Ti₃AlO (Cmcm), (010) facet by r2SCAN meta-GGA → work function 3.6 eV
In₄PbBi₃ (I4/mcm), (114) facet by r2SCAN+rVV10 → work function 4.2 eV
SrRhBi₂ (Immm), (103) facet by r2SCAN+rVV10 → work function 3.5 eV
Sc₃IrO (Cmcm), (132) facet by r2SCAN meta-GGA → work function 3.2 eV
HfTi₄N (C2/c), (111) facet by DFT (PBEsol) → work function 3.8 eV
Ti₄NbCo₅ (P4/mmm), (105) facet by r2SCAN meta-GGA → work function 4.2 eV
Fe13Ge2 (P-1), (023) surface by r2SCAN meta-GGA → work function 4.7 eV
PtAg₈ (I4/mmm), (110) facet by r2SCAN meta-GGA → work function 4.2 eV
Ho₆BeS₅ (C2/m), (10-1) facet by r2SCAN meta-GGA → work function 2.8 eV
Mo₅Mn (P4/mmm), (201) facet by r2SCAN meta-GGA → work function 3.8 eV
ScPt₂In₂ (P-3m1), (0001) facet by r2SCAN+rVV10 → work function 4.2 eV
CuMn₂Te₄ (Fd-3m), (111) facet by r2SCAN meta-GGA → work function 4.8 eV